Calculated properties

Formula & Space group & System & Theory & Remark & Isotropic ⁷³Ge hyperfine coupling a [MHz] & Axial ⁷³Ge hyperfine coupling b (A∥ = a + 2b) [MHz] \\
\hline
m-zirconium(IV) oxide & - & Ge-Al pair (Ge_Zr–Al_Zr), charge 0, spin 1/2, about C1 symmetry, nucleus: Ge with 4 O at 1.80 to 1.83 Å, part of the defect, 2.7 Å from the atom with the most spin & HSE06 & a lower, rearranged state exists; the isotropic part lacks core polarization & 3.58 & 0.16 \\
argutite (germanium(IV) oxide) & - & substitutional Hg impurity at the Ge site (Hg_Ge), charge +1, spin 1/2, about D2h symmetry, nucleus: Ge with 6 O at 1.84 to 1.92 Å, 2.96 Å from the atom with the most spin, mean of 2 alike & HSE06 & the isotropic part lacks core polarization & 2.43 & -0.04 \\
zincblende SiGe & F-43m, cubic & substitutional Au impurity at the Si site (Au_Si), an ordered alloy, charge +1, spin 1, about C1 symmetry, nucleus: Ge with 3 Si at 2.38 to 2.41 Å and 1 Au at 2.49 Å, 2.49 Å from the atom with the most spin & HSE06 & the ground state is unsure; the isotropic part lacks core polarization & -15.6 & -6.37 \\
α-quartz silicon(IV) oxide & P3_221, trigonal & Ge-Ga pair (Ge_Si–Ga_Si), charge +1, spin 1, about C1 symmetry, nucleus: Ge with 4 O at 1.70 to 1.83 Å, part of the defect, 1.83 Å from the atom with the most spin & PBEsol on HSE06 geometries & not a gapped ground state in this method; the isotropic part lacks core polarization & 6.19 & 0.15 \\